Cd$_2$Be$_2$STe$_3$ (space group P3m1) by vdW-DF3-opt1 => hole effective mass m$_h$* harmonically averaged over directions 0.264 m_0
Al$_2$CS (space group I-42d) by PBEsol (remark: doubtful) => hole effective mass m$_h$* harmonically averaged over directions 0.485 m_0